{"formula": "a-InGaZnO4 obtained at a quenching rate of 3 K ps⁻¹", "case": "O atom (of a hydroxyl; neighbours In at 2.19 Å (which has 6 O), In at 2.20 Å (5 O), In at 2.29 Å (5 O); H at 0.997 Å; 1.0 Å from the defect) at interstitial H (charge +1; as a hydroxyl; nearest metals In at 2.5 Å, In at 2.7 Å, In at 2.7 Å, Zn at 2.7 Å and Ga at 2.7 Å), convolved with a 1 eV broadening function, energies calibrated on the observed peak of ZnO", "xc": "r²SCAN with half a core hole", "remark": "not checked against measurements; a learned potential made the glass", "O K-edge absorption cross section at the 1st of 2 peaks [Mb]": 1.04, "O K-edge absorption cross section at the 2nd of 2 peaks [Mb]": 1.98}